{"formula": "MoH2Cp2 adsorbed on Si-terminated tetragonal MoSi2(112)", "xc": "rev-vdW-DF2", "remark": "some starts fell apart, so it may be short-lived", "closest Mo(ads)–Si(surf) contact [Å]": 2.90, "closest H(ads)–Si(surf) contact [Å]": 1.90, "maximum Mo–C bond distance in the adsorbate [Å]": 2.36, "longest C–C bond in the adsorbed species [Å]": 1.44, "maximum Mo–H bond distance in the adsorbate [Å]": 1.74}